{"compound": "free-standing (100)-oriented anatase TiO₂ film (I41/amd, 8 cation layers thick)", "system": "at -2% biaxial strain, bare", "method": "r2SCAN+rVV10", "remark": "not checked against measurements", "in-plane σ_bulk parallel to the 3.70 Å cell edge at the same strain (σ > 0 in tension) [GPa]": -9.18, "in-plane stress perpendicular to the 3.70 Å cell edge in the bulk crystal at the same strain (tensile positive) [GPa]": -5.29, "magnitude of the in-plane shear component of the bulk stress tensor at the same strain (x along the 3.70 Å cell vector) [GPa]": 0.00, "surface stress component parallel to the 3.70 Å lattice vector (positive = tensile) [N/m]": 2.73, "surface stress ⊥ 3.70 Å cell edge (+ tensile, − compressive) [N/m]": 1.13, "abs. shear surface stress (along the 3.70 Å cell axis) [N/m]": 0.00}